Computed values

- La2MnCo3Ge4 (C222): HSEsol (remark: doubtful: the cell and its end members may not have kept one structure) LaMn2Ge2–LaCo2Ge2 mixing energy (I4/mmm endmembers as reference) -98.41 meV/atom